[r2SCAN-L] AuCoSr2C (P4/mmm): density of states N(E) averaged over approximately EF ± 0.2 eV = 0.442 states/eV per atom
[HSE06] Cu2Ba4Sb3P (Cm): density of states N(E) averaged over approximately EF ± 0.2 eV = 0.425 states/eV per atom
[MS1] SnGe4 (R3m), under uniaxial strain of +1.6% in the [0001] direction: density of states N(E) averaged over approximately EF ± 0.2 eV = 0.044 states/eV per atom
[vdW-DF3-opt2] Co2ZrP2 (P-3m1): density of states N(E) averaged over approximately EF ± 0.2 eV = 0.843 states/eV per atom
[r2SCAN] Pd2PtTi (Cmcm), lattice fixed to that of TiPtNi2: density of states N(E) averaged over approximately EF ± 0.2 eV = 0.300 states/eV per atom
[LDA] CuBa2 (I4/mmm), lattice fixed to that of Ba2Ag: density of states N(E) averaged over approximately EF ± 0.2 eV = 1.088 states/eV per atom, mean Fermi velocity ⟨vF⟩ = 3.492 10⁵ m/s
[rev-vdW-DF2] WSTe (C2/m): density of states N(E) averaged over approximately EF ± 0.2 eV = 0.334 states/eV per atom
[HSE06] ZnNiRuY2 (Imm2), (001) in-plane biaxial strain of -1%: density of states N(E) averaged over approximately EF ± 0.2 eV = 0.451 states/eV per atom, strain energy per atom = 2.137 meV atom⁻¹, average in-plane stress (tensile positive) = -1.760 GPa
[LDA] Bi3GaZr2 (P-4m2): density of states N(E) averaged over approximately EF ± 0.2 eV = 0.459 states/eV per atom
[PBEsol] Sn2Si7C (R3m), (0001) in-plane biaxial strain of -1.5%: density of states N(E) averaged over approximately EF ± 0.2 eV = 0.121 states/eV per atom, strain energy per atom = 4.690 meV atom⁻¹, average in-plane stress (tensile positive) = -2.617 GPa
[PBEsol+D3(BJ)] Au2ZnSnTe4 (I-42m): density of states N(E) averaged over approximately EF ± 0.2 eV = 0.203 states/eV per atom
[PBEsol] Zr4RuCu (Cmmm), -0.5% biaxial strain in the (100) plane: density of states N(E) averaged over approximately EF ± 0.2 eV = 0.628 states/eV per atom, strain energy per atom = 0.572 meV atom⁻¹, average in-plane stress (tensile positive) = -0.993 GPa
[WC] Ti3NbSb2P2 (P3m1), +3% strain along [0001], no Poisson relaxation: density of states N(E) averaged over approximately EF ± 0.2 eV = 0.469 states/eV per atom
[PBEsol] Au2Zr3Hf (P4mm): density of states N(E) averaged over approximately EF ± 0.2 eV = 0.501 states/eV per atom, G_VRH = 50.28 GPa, polycrystalline Young's modulus (Hill) = 134.2 GPa, stiffness matrix element C11 = 198.7 GPa, stiffness matrix element C12 = 86.17 GPa, stiffness matrix element C13 = 119.8 GPa
[r2SCAN] Al2La6O (Fm-3m), under uniaxial strain of +0.75% in the [110] direction: density of states N(E) averaged over approximately EF ± 0.2 eV = 0.912 states/eV per atom, strain energy per atom = 0.321 meV atom⁻¹, uniaxial stress (tension positive) = 0.474 GPa
[PBEsol] Zr3Co (Cmcm): density of states N(E) averaged over approximately EF ± 0.2 eV = 1.138 states/eV per atom
[SOGGA] Pt2AgAu (P2/m), -1% biaxial strain in the (001) plane: density of states N(E) averaged over approximately EF ± 0.2 eV = 0.464 states/eV per atom, mean Fermi velocity ⟨vF⟩ = 6.620 10⁵ m/s, strain energy per atom = 3.685 meV atom⁻¹, average in-plane stress (tensile positive) = -4.182 GPa
[optB88-vdW] CoAl4 (I4/mmm): density of states N(E) averaged over approximately EF ± 0.2 eV = 0.422 states/eV per atom
[PBEsol] AlCd2 (P-62m) (remark: doubtful): density of states N(E) averaged over approximately EF ± 0.2 eV = 0.360 states/eV per atom
[HSE06] Ta3ZrN4 (P-6m2): density of states N(E) averaged over approximately EF ± 0.2 eV = 0.207 states/eV per atom
[LDA (VWN)] Ge2In2STe4 (P-3m1): density of states N(E) averaged over approximately EF ± 0.2 eV = 0.247 states/eV per atom
[LDA] SnGe3C2 (P3m1): density of states N(E) averaged over approximately EF ± 0.2 eV = 0.125 states/eV per atom
[BEEF-vdW] 3R-niobium(IV) selenide, (0001) in-plane biaxial strain of -1%: density of states N(E) averaged over approximately EF ± 0.2 eV = 0.938 states/eV per atom, mean Fermi velocity ⟨vF⟩ = 2.237 10⁵ m/s, strain energy per atom = 2.765 meV atom⁻¹, average in-plane stress (tensile positive) = -1.765 GPa
[HSE03] ZnInAs2 (P2/m): density of states N(E) averaged over approximately EF ± 0.2 eV = 0.332 states/eV per atom, mean Fermi velocity ⟨vF⟩ = 8.497 10⁵ m/s
[rSCAN] ZrVCN (R3m): density of states N(E) averaged over approximately EF ± 0.2 eV = 0.437 states/eV per atom, mean Fermi velocity ⟨vF⟩ = 4.088 10⁵ m/s
[optB88-vdW] YIn (Cmcm): density of states N(E) averaged over approximately EF ± 0.2 eV = 1.122 states/eV per atom, mean Fermi velocity ⟨vF⟩ = 2.892 10⁵ m/s
[LDA] AgPdN2 (R-3m), lattice fixed to that of PdAgO2: density of states N(E) averaged over approximately EF ± 0.2 eV = 0.959 states/eV per atom, mean Fermi velocity ⟨vF⟩ = 2.310 10⁵ m/s
[BLYP] Sn2AlCuO6 (R3): density of states N(E) averaged over approximately EF ± 0.2 eV = 0.792 states/eV per atom
[LDA] Pd2CaPAs (I4mm): density of states N(E) averaged over approximately EF ± 0.2 eV = 0.386 states/eV per atom
[PBEsol] AlRuTa2 (Immm): density of states N(E) averaged over approximately EF ± 0.2 eV = 0.671 states/eV per atom, mean Fermi velocity ⟨vF⟩ = 3.895 10⁵ m/s, G_VRH = 98.76 GPa, polycrystalline Young's modulus (Hill) = 256.0 GPa, Drude plasma energy ħω_p averaged over directions = 4.670 eV, orientationally averaged ρλ figure of merit = 10.35 10⁻¹⁶ Ω m²
[N12-SX] GaNiAu2 (P4/mmm): density of states N(E) averaged over approximately EF ± 0.2 eV = 0.339 states/eV per atom, mean Fermi velocity ⟨vF⟩ = 7.570 10⁵ m/s
[rMS-RPBEl] Pd5Mg (Cmmm): density of states N(E) averaged over approximately EF ± 0.2 eV = 1.001 states/eV per atom